Ga1 In1 O4 Zn1 (space group No. 160), Er-on-Zn substitution (Er_Zn), ordered host, 1×10²⁰ defects per cm³ in charge state +1, excluding free-carrier scattering by HSE06 (partly with r²SCAN force constants) + T-matrix and Boltzmann transport (remark: the same calculation in r2SCAN missed its lab check on dopants that give free carriers; the defect's scattering is probably a little low; the real, disordered material conducts heat much less well) => mean phonon-defect scattering rate from the force-constant change alone (0.5 THz) 0.029 ns⁻¹, mean phonon-defect scattering rate from the force-constant change alone (1 THz) 0.43 ns⁻¹, mean phonon-defect scattering rate from the force-constant change alone (1.5 THz) 3.3 ns⁻¹